DFT results

[PBEsol] Nb2As3P, (010) film, about 8 Å thick (on the ordered crystal's own axes), with Bi for the outermost As (remark: doubtful: the cells may differ in a second way, such as a distortion that only some of them made, so their differences needn't come from the stated change): distance from a replaced site to the nearest atom of the rest of the film = 2.674 Å
[PBEsol] WMo, (001)-oriented film, about 13 Å thick ({110} on the underlying cubic axes), with Ta for the outermost Mo (remark: doubtful: the result may have an error that comes from the set-up or the analysis): distance from a replaced site to the nearest atom of the rest of the film = 2.724 Å